Simulation summary

According to LDA, rhombohedral Bi (space group R-3m) (+0.8% biaxial strain in the (11-20) plane) has a D(E) averaged from about 0.2 eV below to about 0.2 eV above EF of 0.098 states/eV per atom.

At the GGA-PBEsol level, GaAl₂NiSr₂ (space group P6̄m2) (in the Sr₂PdAl₂Ga lattice) shows a calculated energy band gap of 0.00 eV.

At the r²SCAN level, Na₂GeBr₄ (space group Cmmm) shows an average electron effective mass of 0.58 m0.

At the GGA-PBEsol level, ordered BaAgP₀.₅As₀.₅ (space group Amm2) (remark: doubtful: the gap is so narrow that the bands may be crossed or inverted) shows a calculated energy band gap of 0.07 eV.

At the HSE level, VBiO₄ (space group I4₁/amd) (in the YVO₄ lattice) shows a calculated energy band gap of 3.30 eV.

According to MACE-MPA-0 (machine-learned potential), ordered Mg₀.₅Cd₀.₂₅Zn₀.₂₅O (space group P4̄m2) has a K0 of 105 GPa.

At the DSH level, AlLiS₂ (space group I4̄2d) shows a calculated min. direct gap of 5.538 eV.

According to PET-MAD-S 1.6 (machine-learned potential), CaRaBaSeO₆ (space group F4̄3m) (remark: without LO-TO splitting) has a highest optical phonon frequency at Γ of 680 cm^-1.